First-principles data

compound & case & theory & remark & mean Cl-Rh ICOHP for added chlorine bonded to 2 Rh [eV] & mean Cl-Rh bond order (ICOBI) for added Cl bonded to 2 Rh \\
\hline
initially bare Rh(100), after adsorbing 13.9 Cl per nm² & 1.15 nm² cell & r2SCAN+rVV10 & a rebuilt layer, which a real surface needn't reach; from a provisional projection; its electronic state is in doubt; r2SCAN+rVV10's magnetism here may be an artefact & -2.37 & 0.37 \\